a-InGaZnO4 at a low density of 5.53 g/cm³, O atom (neighbours Ga at 2.01 Å (which has 5 O), In at 2.15 Å (7 O), In at 2.16 Å (5 O), In at 2.49 Å (4 O); 4.29 Å from the defect) at an O vacancy holding one H (charge 0; as H on metal; the missing O was bonded to 1 In, 1 Ga and 1 Zn; nearest metals Ga at 1.7 Å, Zn at 2.2 Å, In at 2.3 Å, Ga at 2.8 Å and Ga at 3.3 Å); DFT-r2SCAN (remark: a learned potential made the glass; it may ionize in a larger cell; this form is never the stable one in HSE06); s-orbital spin population in the atom's PAW sphere 0.009 electrons; α minus β p-electron population in the atom's PAW sphere 0.034 electrons